AgCu3Au4Sn4 [C2/m] by r2SCAN+D3(BJ)-ATM -> calculated energy gap 0.0 eV
CuIn₆Bi [P4/mmm, no. 123] by HSE06 -> calculated energy gap 0.0 eV
K₄ZnSb₂ [R3̄m, no. 166] by HSE06 -> calculated energy gap 1.5 eV
Ti2GeSi3 [Pmm2], (110) surface, 6.7 Å film by HSE06 -> calculated energy gap 0.0 eV
AgAl₈ [I4/mmm, no. 139], (101) face, 10.9 Å thick film by r2SCAN -> calculated energy gap 0.0 eV
LaCoGeN [P4/nmm] by rev-vdW-DF2 -> calculated energy gap 0.0 eV
Sc4CP2 [Pbam], (010) surface, 10.3 Å film by HSE06 -> calculated energy gap 0.0 eV
MgCdSTe [P4/mmm, no. 123] by HSE06 -> calculated energy gap 0.0 eV
Cd₂Hg₂ZnSe₂S₃ [Cm, no. 8] by HSE06 -> calculated energy gap 1.1 eV
Ba₅Ga₂Bi₅ [C2/m, no. 12], (110) face, 4.5 Å thick film by HISS -> calculated energy gap 0.0 eV
NiCu₂Al₂ [Cm, no. 8] by vdW-DF3-opt2 -> calculated energy gap 0.0 eV
TiNb, film with its surfaces parallel to the (110) planes, with a thickness of about 14 Å by HSE06 -> calculated energy gap 0.0 eV
ordered Ga₀.₄Al₀.₆Sb [I4̄m2, no. 119], (100) face, 8.7 Å thick film by BEEF-vdW -> calculated energy gap 0.8 eV
MoRu₆ [C2/m, no. 12] by HSE06 -> calculated energy gap 0.0 eV
Ca₂LaAu₂, film with its surfaces parallel to the (101) planes, ~8 Å thick, indexed on the ordered crystal's axes, outermost Ca replaced by Sr by PBEsol -> calculated energy gap 0.0 eV
Y2Rh2Zn [C2/c], (010) surface, 8.0 Å film by WC -> calculated energy gap 0.0 eV